Simulation summary

ZnIn<sub>2</sub>GeO<sub>6</sub> (No. 146) | r2SCAN | rate of change of the band gap with pressure: 30.9 meV/GPa | computed V(dE_g/dV): -4.44 eV | computed derivative of the smallest direct gap with respect to ln V: -4.64 eV | bulk modulus of elasticity: 144 GPa